reaction Al(CH3)2Cl* → Al(CH3)2* + Cl* on Al-terminated θ-CuAl2(001) precovered with 6.8 CH3 per nm², surface cell area 1.46 nm² by rev-vdW-DF2 (remark: the surface itself rearranges; the layer rearranges into a higher form than its reference, and a lower one may exist; the saddle is mainly another motion than the bond's breaking) => Al-Cl distance in the transition state (breaking bond) 3.43 Å, magnitude of the transition state's imaginary frequency (rigid slab) 94 cm-1, net Bader charge on the adsorbate in the transition state -0.94 e, zero-point correction to the forward barrier 0.00 eV
decomposition of surface-bound AlCl3 to surface-bound AlCl2 and chlorine adatom on W(110) by rev-vdW-DF2 (remark: it probably has a faster way to split) => Al-Cl distance in the transition state (breaking bond) 2.57 Å, magnitude of the transition state's imaginary frequency (rigid slab) 21 cm-1, net Bader charge on the adsorbate in the transition state -0.50 e, zero-point correction to the forward barrier -0.02 eV